r²SCAN on HSE06 geometries predicts that a N-on-Si antisite defect in β-Si3N4 [P63/m] (charge -2, spin 1/2, about C1 symmetry, nucleus: N with 1 N at 1.42 Å and 2 Si at 1.75 to 1.78 Å, 1.42 Å from the atom with the most spin) (remark: in a test radical the isotropic part was over 25% off the all-electron value) has an a_iso(¹⁴N) of 6.37 MHz and a ¹⁴N anisotropic hyperfine constant b (A∥ = a + 2b) of 7.52 MHz.
DD-PBE0 on HSE06 geometries predicts that an Al vacancy paired with a B-for-Al substitution in w-AlN (charge -2, spin 1/2, about C1 symmetry, nucleus: N with 1 B at 1.68 Å and 3 Al at 1.92 to 1.94 Å, 2.5 Å from the atom with the most spin) has an a_iso(¹⁴N) of 16.6 MHz, a ¹⁴N anisotropic hyperfine constant b (A∥ = a + 2b) of 4.04 MHz, a ¹⁴N NQCC of 1.49 MHz and a Voronoi atomic spin population ρ of 0.075 electrons.
HSE06 hybrid DFT predicts that a Ge-for-N substitution in wurtzite GaN (charge +2, spin 3/2, about C3v symmetry, nucleus: N with 4 Ga at 1.90 to 1.97 Å, 3.2 Å from the atom with the most spin, mean of 3 alike) has an a_iso(¹⁴N) of 3.67 MHz, a ¹⁴N anisotropic hyperfine constant b (A∥ = a + 2b) of 1.60 MHz, a ¹⁴N NQCC of 0.56 MHz, a quadrupolar asymmetry parameter ηQ of 0.54, a Voronoi atomic spin population ρ of 0.088 electrons and a site-projected net spin of s character (PAW sphere) of 0.005 electrons.